Calculated properties

| crystal | symmetry | case | method | remark | result |
|---|---|---|---|---|---|
| PdAgZnAl | F-43m | on the lattice of PdAgZnIn | DFT-HSE06 | - | density of states within about 0.2 eV of the Fermi level 0.256 states/eV per atom; mean Fermi velocity 13.72 10⁵ m/s; shear modulus (Hill average) 22.08 GPa; Young's modulus (Hill average) 59.65 GPa; elastic constant C11 79.90 GPa; elastic constant C12 59.87 GPa |
| tetragonal Sr2BiI | P4/mmm | on the lattice of Ca2BiI | DFT-r2SCAN | - | bulk modulus 49 GPa |
| cubic Ca8Co | Fm-3m | - | DFT (LDA) | doubtful | density of states within about 0.2 eV of the Fermi level 0.807 states/eV per atom |
| orthorhombic sulfur (S) | Cmcm | at 4.5 GPa | rev-vdW-DF2 | - | calculated smallest direct gap 0.834 eV |
| tetragonal ZrHg2Sb | I-4m2 | -2.4% biaxial strain in the (001) plane | PET-MAD-S 1.6 (machine-learned potential) | - | energy relative to the unstrained cell 10.91 meV/atom; mean in-plane stress, positive in tension -3.775 GPa |
| trigonal WMo2SnSe8 | P3m1 | on the lattice of WMo2VSe8 | PBEsol+SOC | - | density of states within about 0.4 eV of the Fermi level 0.239 states/eV per atom |
| orthorhombic HfNAt | Pmmn | - | vdW-DF2 | without LO-TO splitting | highest zone-center phonon frequency 608 cm⁻¹ |
| TaW3C2N2 | Cm | -1.6% uniaxial strain along [001] | DFT-r2SCAN | - | longest distance from C to its first shell of neighbours 2.216 Å; mean transverse strain 0.389 % |